Calculated properties

orthorhombic TaNb5N6 (space group #25), uniaxial [100] strain of +1% | GGA-PBE | longest distance from Ta to its first shell of neighbours: 2.235 Å | mean transverse strain: -0.246 %
orthorhombic TiTaWMo (space group #35) | LDA | longest distance from Ta to its first shell of neighbours: 2.759 Å
TaPtSe4 (space group C2/m), at 4 GPa | PBE+D3(BJ) | longest distance from Ta to its first shell of neighbours: 2.575 Å | change in volume: -7.489 %
monoclinic TaNb3P4 (space group #5), uniaxial [100] strain of -1% | GGA-PBEsol | longest distance from Ta to its first shell of neighbours: 2.525 Å | mean transverse strain: 0.276 %
orthorhombic MgSnTa2O8 (space group #38), biaxially strained by -0.5% in the (010) plane | GGA-PBE | longest distance from Ta to its first shell of neighbours: 2.140 Å | strain normal to the (010) plane: 0.372 %
orthorhombic TiTaSiGe (space group #25), biaxially strained by +1.6% in the (010) plane | GGA-PBEsol | longest distance from Ta to its first shell of neighbours: 3.106 Å | strain normal to the (010) plane: -1.518 %
orthorhombic TaNbO5 (space group #26) | r²SCAN | longest distance from Ta to its first shell of neighbours: 2.048 Å
TaWCN (space group Pmm2), -1% biaxial strain in the (001) plane | GGA-PBEsol | longest distance from Ta to its first shell of neighbours: 2.214 Å | strain normal to the (001) plane: 0.593 %
Ta2O5 (space group Cmmm), +1.5% uniaxial strain along [100] | GGA-PBE | longest distance from Ta to its first shell of neighbours: 2.209 Å | mean transverse strain: -0.421 %
orthorhombic TaNb3As2P2 (space group #25) | r²SCAN | longest distance from Ta to its first shell of neighbours: 2.607 Å
Ba2LaTaO6 (space group C2/m), +2% biaxial strain in the (001) plane | GGA-PBEsol | longest distance from Ta to its first shell of neighbours: 2.012 Å | strain normal to the (001) plane: -1.974 %
orthorhombic TaNBr (space group #65), pressure: 8 GPa | GGA-PBE | longest distance from Ta to its first shell of neighbours: 2.065 Å | change in volume: -5.356 %
TaNbN2 (space group Pmm2), +2% biaxial strain in the (001) plane | GGA-PBEsol | longest distance from Ta to its first shell of neighbours: 2.245 Å | strain normal to the (001) plane: -1.055 %
orthorhombic TaVWN3 (space group #38) | r²SCAN | longest distance from Ta to its first shell of neighbours: 2.193 Å
monoclinic TaNb2VO10 (space group #6), uniaxial [100] strain of -1.5% | r2SCAN+D3(BJ) | longest distance from Ta to its first shell of neighbours: 2.163 Å | mean transverse strain: 0.607 %
monoclinic Ta6O (space group #12), biaxially strained by -2% in the (001) plane | GGA-PBEsol | longest distance from Ta to its first shell of neighbours: 2.226 Å | strain normal to the (001) plane: 2.101 %